Calculated properties

melt-quenched amorphous InGaZnO₄ (quench rate 270 K/ps), O atom (bonded to 2 Ga and 1 Zn; 2.48 Å from the defect) at interstitial H (charge -1; as H on metal; nearest metals Ga at 1.7 Å, In at 2.3 Å, Ga at 2.5 Å, Ga at 2.6 Å and Zn at 3.1 Å); LAK on r²SCAN geometries (remark: such values missed their lab check; a learned potential made the glass; usually not the lowest form at this charge); nuclear quadrupole coupling constant C_Q of ¹⁷O: 4.55 MHz